Compound & Symmetry & Theory & Result \\
\hline
MgTe2O5 & Pbcn & r2SCAN & ρ 5.11 g/cm3; energy above the convex hull of competing phases 10 meV per atom; cohesive energy of the solid 4.16 eV atom⁻¹ \\
Rb5Ba4Ta4O16 & Cmmm & r²SCAN+rVV10 & ρ 5.93 g/cm3; energy above the convex hull of competing phases 37 meV per atom; cohesive energy of the solid 6.05 eV atom⁻¹; electronic density of states at the Fermi level N(E_F) 0.07 per eV per atom \\